Simulation summary

| Crystal | Case | Method | Remark | Shortest bond length F-Ta (to the surface) [Å] | Longest bond length F-Ta (to the surface) [Å] | Height above the adsorbate-free surface's top heavy atom [Å] |
|---|---|---|---|---|---|---|
| bare Ta(110) | F atom (bonded to 3 Ta of the surface; one of 4 alike) of reacted hexafluorobutadiene (split into 4 × F (on Ta) and C4F2 (on Ta)), coverage 0.81 per nm² | r2SCAN+rVV10 | other products may be lower | 2.18 | 2.26 | 1.5 |